First-principles data

Calculations on the etch step (*O)2SiF2 + FNO(g) → (*O)SiF3 + *ONO (FNO breaking the Si-O back bond; once the site has reacted with 1 HF) on a-SiO2 (4.1 F/nm²) (reacting Si: initial d(Si-F) = 1.56, 1.57 Å, d(Si-O) = 1.60, 1.60 Å, 1.60 Å bond broken, 1.45 nm² supercell) with r2SCAN+rVV10 (remark: one patch of a glass that a learned potential made; one site of one small amorphous model; the surface is metastable, as it has a lower form) yield an outward dipole moment of the cell with the products adsorbed, relative to the unreacted surface of 0.16 e Å.
Calculations on the etch step NF3(g) → F (on 1 Ge) + NF2 (on 1 O) (NF3 breaking its N-F bond) on pristine (110) facet of rutile-phase GeO2 (cell area 1.07 nm²) with r2SCAN+rVV10 (remark: sensitive to the slab's thickness) yield an outward dipole moment of the cell with the products adsorbed, relative to the unreacted surface of -0.15 e Å.
With r2SCAN+rVV10, we obtain for the reaction Si-H* + Cu(hfac)(vtms) → Si-Cu(vtms)* + Hhfac (ligand exchange on a hydrogen-ended surface; vtms = vinyltrimethylsilane) on dimerized silicon (100)-(2×1) with one Si–H bond per dimer atom (cell area 1.18 nm²) a Δμz per cell (z outward, surface after the step minus surface before, any gaseous product removed) of 0.71 e Å.
Calculations on the etch step *GaF + HF(g) → *GaF-F + H (on 1 O), where F is shared with Ga (HF splitting its H-F bond; once the site has reacted with 1 HF) on bare β-Ga2O3(010) (1.37 nm² cell) with r2SCAN+rVV10 (remark: the molecule first splits at other atoms; the saddle covers only a later part of the step; the surface is metastable, as it has a lower form) yield a difference in outward supercell dipole between the transition state and the starting surface (TS minus surface) of 0.05 e Å.
Calculations on the etch step (*Ge)SiHCl2 + H2O(g) → *GeH + SiHCl2(OH)(g) (H2O breaking the last Si-Ge back bond) on Ge(111), with one H on each top Ge atom (1.25 nm² cell) with r2SCAN+rVV10 yield a difference in outward supercell dipole between the transition state and the starting surface (TS minus surface) of 0.29 e Å, a Hirshfeld atomic charge q(Ge) of the reacting atom at the TS of -0.08 e, a Hirshfeld atomic charge q(Si) of the reacting atom at the TS of 0.37 e, a Hirshfeld atomic charge q(O) of the reacting atom at the TS of -0.13 e, a Hirshfeld atomic charge q(H) of the reacting atom at the TS of 0.10 e and a Δμ per cell along the outward normal (final minus initial surface, any gaseous product removed) of 0.15 e Å.